Crystal; Space group; Theory; Remark; Result; observed
Pt(111) on a MgSiN2(100) (β-NaFeO2 type) substrate; -; r2SCAN+rVV10; this method failed its lab check; "work of separation 2.56 J/m²; work of adhesion (limited to the metal's work of cohesion) 2.56 J/m²; Young–Dupré contact angle 77 degrees"; -
Imm2 Cu2GeTe3(010) on P43212 ZnP2(001); -; r2SCAN+rVV10; this method failed a lab check: work of separation; work of separation 0.57 J/m²; -
TiZr on amorphous HfO2; -; r²SCAN; a learned potential made the glass; "metal work function after separation from the dielectric 3.509 eV; unrelaxed work of separation 3.929 J/m²"; -
L12 NbIr3(111)/hexagonal AlN(11-20) interface; -; r2SCAN+rVV10; -; "minimum distance across the interface d_min 2.06 Å; dipole-induced potential shift at the interface 1.01 eV"; -
Al0.375Ga0.625As0.8125Sb0.1875/GaAsSb (Sb content 31.25%) heterostructure, pseudomorphic on GaAs(001); -; HSE06 + SOC; -; "conduction band lineup (GaAs0.6875Sb0.3125 measured from Al0.375Ga0.625As0.8125Sb0.1875) -0.230 eV; valence band lineup (Al0.375Ga0.625As0.8125Sb0.1875 measured from GaAs0.6875Sb0.3125) -0.381 eV; calculated band gap Eg of Al0.375Ga0.625As0.8125Sb0.1875 1.520 eV; calculated band gap Eg of GaAs0.6875Sb0.3125 0.909 eV"; -
Rh(001) on a MgTiO3(10−14) (ilmenite type) substrate; -; r2SCAN+rVV10 with HSE06 band edges; -; n-SBH 1.62 eV; -
orthorhombic Si2CN4(100)/cubic InSb(100) interface; -; r2SCAN+rVV10; -; "work of separation 0.70 J/m²; minimum distance across the interface d_min 2.11 Å; dipole-induced potential shift at the interface 1.31 eV"; -
NaTl-type LiGa(110)/orthorhombic CaTiO3(100) contact; -; r2SCAN+rVV10 with HSE06 band edges; this method failed a lab check: a barrier's change between two metals on one substrate; "n-SBH 0.20 eV; p-SBH 3.73 eV"; -
Cmce P(010) on R-3 MgTiO3(0001); -; r2SCAN+rVV10; -; "work of separation 0.58 J/m²; minimum distance across the interface d_min 2.85 Å; dipole-induced potential shift at the interface -0.47 eV"; -
cubic BaMoO3(100)/hexagonal LiO(10-12) contact; -; r2SCAN+rVV10 with HSE06 band edges; this method failed a lab check: a barrier's change between two metals on one substrate; "n-SBH 2.37 eV; p-SBH 1.99 eV"; -
tetragonal BiOCl(001)/rhombohedral RbHoS2(10-11) interface; -; r2SCAN+rVV10; -; "work of separation 0.18 J/m²; minimum distance across the interface d_min 3.09 Å; dipole-induced potential shift at the interface 0.63 eV"; -
magnesia (MgO); No. 225; r²SCAN; a coarse k-mesh leaves it low; electronic contribution to the dielectric constant 3.0; electronic permittivity 3.01 (295 K, from oscillator fit to reflectance, infrared reflectance)
Cd(0001) on a BaWO4(001) (scheelite type) substrate; -; r2SCAN+rVV10 with HSE06 band edges; -; n-SBH 1.88 eV; -
orthorhombic ThSe2(100)/tetragonal CdZnTe2(001) [zincblende (100)] interface; -; r2SCAN+rVV10; -; "work of separation 0.31 J/m²; minimum distance across the interface d_min 2.61 Å; dipole-induced potential shift at the interface -0.09 eV"; -
ZnMgSe (Zn content 75%)/Ge heterostructure, pseudomorphic on Ge(110); -; HSE06 + SOC; -; "valence band lineup (Zn0.75Mg0.25Se measured from Ge) -1.714 eV; calculated band gap Eg of Zn0.75Mg0.25Se 2.550 eV; calculated band gap Eg of Ge 0.716 eV"; -
tetragonal PdHg(101)/rutile RuO2(110) interface; -; r2SCAN+rVV10; -; "work of separation 1.29 J/m²; minimum distance across the interface d_min 2.08 Å; contact potential -0.75 eV"; -
bcc Mo(100)/tetragonal Ca4As2O(001) contact; -; r2SCAN+rVV10 with HSE06 band edges; this method failed a lab check: a barrier's change between two metals on one substrate; "n-SBH -0.04 eV; p-SBH 1.90 eV"; -
Pd(111) on an O-ended PtCoO2(0001) (delafossite type) substrate; -; r2SCAN+rVV10; -; "work of separation 2.77 J/m²; work of adhesion (limited to the metal's work of cohesion) 2.77 J/m²; Young–Dupré contact angle 62 degrees; interfacial distance 2.05 Å"; -
I4/mcm TiSb2(112) on Pm-3m ZrIr3(111); -; r2SCAN+rVV10; -; "work of separation 3.46 J/m²; minimum distance across the interface d_min 2.54 Å; contact potential -0.26 eV"; -
vertical PtSTe/PtS2 heterostructure of monolayers; -; r2SCAN+rVV10; -; "binding energy Eb 15.33 meV Å⁻²; interlayer distance 3.547 Å; interface dipole (ID) -0.317 eV"; -
bcc Mo(110)/InSe(0001) (P63/mmc) contact; -; r2SCAN+rVV10 with HSE06 band edges; this method failed a lab check: a barrier's change between two metals on one substrate; "n-SBH 0.73 eV; p-SBH 0.39 eV"; -
BaZrO3/SrZr0.75Hf0.25O3 on BaZrO3(001); -; a dielectric-dependent hybrid + SOC; this method failed a lab check: barrier for electrons; conduction band lineup (SrZr0.75Hf0.25O3 measured from BaZrO3) 0.488 eV; -
cubic Pd13Te3(100)/cubic ScAs(100) interface; -; r2SCAN+rVV10; -; "work of separation 2.18 J/m²; minimum distance across the interface d_min 2.49 Å; contact potential 0.50 eV"; -
Al0.4375Ga0.5625As/In0.25Ga0.75As0.3125P0.6875 on GaAs(001); -; HSE06 + SOC; -; "conduction band lineup (In0.25Ga0.75As0.3125P0.6875 measured from Al0.4375Ga0.5625As) -0.224 eV; valence band lineup (Al0.4375Ga0.5625As measured from In0.25Ga0.75As0.3125P0.6875) 0.016 eV; calculated band gap Eg of Al0.4375Ga0.5625As 1.916 eV; calculated band gap Eg of In0.25Ga0.75As0.3125P0.6875 1.708 eV"; -
tetragonal Mo2B(001)/orthorhombic CuSbS2(001) contact; -; r2SCAN+rVV10 with HSE06 band edges; this method failed a lab check: a barrier's change between two metals on one substrate; "n-SBH 0.75 eV; p-SBH 0.89 eV"; -
R-3m Cs2O(10-14) on R-3m CuAlO2(01-12); -; r2SCAN+rVV10 with HSE06 band edges; -; "valence band lineup (Cs2O measured from CuAlO2) 0.43 eV; conduction band lineup (Cs2O measured from CuAlO2) -0.80 eV"; -
TiRh3 in contact with 4H-SiC(0001); -; r²SCAN; -; interfacial energy 0.65 J/m²; -
LaPb3 in contact with O-terminated diamond(111); -; r2SCAN with HSE06 band edges; this method failed its lab check; "n-SBH 4.16 eV; p-SBH 1.13 eV"; -
monolayer PtSe2 on Sn(100); -; r2SCAN+rVV10; -; "unrelaxed work of separation W_sep 0.492 J/m²; interlayer distance 2.977 Å; contact work function 4.163 eV; vacuum level change (sheet-covered minus bare surface) 0.629 eV"; -
P-62m Pd2Si(11-21) on Fm-3m Rh(111); -; r2SCAN+rVV10; -; "work of separation 4.17 J/m²; minimum distance across the interface d_min 2.32 Å; contact potential -0.14 eV"; -
β-AlGaO3/β-Al0.75In0.25GaO3 heterostructure, pseudomorphic on β-Ga2O3(−201); -; a dielectric-dependent hybrid + SOC; -; "conduction band lineup (β-Al0.75In0.25GaO3 measured from β-AlGaO3) -0.289 eV; calculated band gap Eg of β-AlGaO3 6.054 eV; calculated band gap Eg of β-Al0.75In0.25GaO3 5.527 eV"; -
TiRh3 in contact with InAlP2(001); -; r2SCAN with HSE06 band edges; this method failed its lab check; "n-SBH 1.02 eV; p-SBH 1.21 eV"; -